Computed values

InGaAl2N4 (Amm2), -1% biaxial strain in the (001) plane | HSE06 | calculated band gap: 2.91 eV
Ba3Sb2O8 (R-3m) | HSE06 | calculated band gap: 4.72 eV